Calculated properties

DFT-PBEsol gives inverse perovskite Ba3PbO an enthalpy of formation of -1.42 eV/atom.
DFT-PBE predicts that AgInS2 in Aem2 (remark: doubtful: it relaxed to a cell whose proportions differ from the given one's by over 8%) has an enthalpy of formation of -0.40 eV/atom.
PET-MAD-S 1.6 (machine-learned potential) predicts that ordered In0.5Al0.5N in P3m1 has an enthalpy of formation of -0.77 eV/atom.
MACE-MPA-0 (machine-learned potential) gives SnCO4 in P321 an enthalpy of formation of -0.87 eV/atom.
DFT-r2SCAN predicts that V3Al in Pm-3n has an enthalpy of formation of -0.16 eV/atom.
DFT-r2SCAN predicts that PbHg5S6 in Pm (remark: doubtful: it includes the strain energy of another functional's geometry) has an enthalpy of formation of -0.25 eV/atom.
DFT (LDA) predicts that Pb2ZrTiO6 in R3m (remark: doubtful: it includes the strain energy of another functional's geometry) has an enthalpy of formation of -2.75 eV/atom.
vdW-DF2 gives NbPCl in P3m1 an enthalpy of formation of -0.76 eV/atom.
DFT-PBE predicts that Cu2SnMoS6 in R3 has an enthalpy of formation of -0.28 eV/atom.
PBE+U predicts that VMn5O8 in C2/m has an enthalpy of formation of -2.15 eV/atom.
RPBE predicts that LaIr3Si2 in P6/mmm (remark: doubtful: it includes the strain energy of another functional's geometry) has an enthalpy of formation of -0.90 eV/atom.
MACE-MPA-0 (machine-learned potential) predicts that Hf2Ta3O10 in C2/m has an enthalpy of formation of -2.98 eV/atom.
DFT-PBEsol gives Pb6HgZnS8 in P2/m (remark: doubtful: it includes the strain energy of another functional's geometry) an enthalpy of formation of -0.46 eV/atom.
rev-vdW-DF2 gives ScAlB2N4 in P3m1 an enthalpy of formation of -0.70 eV/atom.
optB88-vdW predicts that ordered Mg0.375Zn0.625O in Pm (ordered Pm structure with 46% unlike-atom pairs) has an enthalpy of formation of -2.21 eV/atom.
MACE-MPA-0 (machine-learned potential) predicts that TaNb2HfC3 in R3m has an enthalpy of formation of -0.64 eV/atom.
LAK predicts that Sr2ZrRuO6 in P4/mmm (remark: not the ground state; doubtful: it includes the strain energy of another functional's geometry) has an enthalpy of formation of -2.85 eV/atom.
DFT-r2SCAN predicts that NbN in Fm-3m has an enthalpy of formation of -1.12 eV/atom. Experimentally, NbN (phase not stated) has a formation enthalpy of -59 kcal/mol (298 K).
DFT-PBE predicts that cubic perovskite BaMoO3 in Pm-3m (remark: doubtful: it includes the strain energy of another functional's geometry) has an enthalpy of formation of -2.35 eV/atom. Experiment gives it a formation enthalpy of -289 kcal/mol, or -2.506 eV/atom (298 K).
PET-MAD-S 1.6 (machine-learned potential) predicts that PbZnSeTe in R3m has an enthalpy of formation of -0.47 eV/atom.
DFT (LDA) gives FeCoPtNi in Pmmm an enthalpy of formation of -0.11 eV/atom.
PET-OMAD-S (machine-learned potential) gives Cd3HgSe3Te in P3m1 an enthalpy of formation of -0.43 eV/atom.
DFT (LDA) gives Zr2TiO6 in I4/mmm (remark: doubtful: it includes the strain energy of another functional's geometry) an enthalpy of formation of -3.58 eV/atom.
DFT-PBEsol gives PbSnTi2O6 in P4/mmm an enthalpy of formation of -2.32 eV/atom.
DFT-PBEsol predicts that Pb2ZnSe3 in P3m1 has an enthalpy of formation of -0.39 eV/atom.
PBE+D3 predicts that LiH2N in Fddd (remark: doubtful: it includes the strain energy of another functional's geometry) has an enthalpy of formation of -0.64 eV/atom. Measurements on LiH2N (I-4) find a formation enthalpy of -43.5 kcal/mol (298 K).
MACE-MPA-0 (machine-learned potential) gives CuIn3 in C2/m an enthalpy of formation of 0.08 eV/atom.
PET-OMat-S (machine-learned potential) gives ordered Sn0.125Si0.875C in P3m1 an enthalpy of formation of -0.05 eV/atom.
DFT-PBE gives YNbO4 in P-1 (remark: doubtful: it includes the strain energy of another functional's geometry) an enthalpy of formation of -3.13 eV/atom.
DFT-PBE gives Ba2SnPbO6 in P4/mmm an enthalpy of formation of -1.93 eV/atom.
DFT (LDA) predicts that Pt3Ni3GeSi2 in Pm (remark: doubtful: it includes the strain energy of another functional's geometry) has an enthalpy of formation of -0.56 eV/atom.
PBE+D2 gives ZnSnO2 in P4mm (remark: doubtful: it includes the strain energy of another functional's geometry) an enthalpy of formation of -1.18 eV/atom.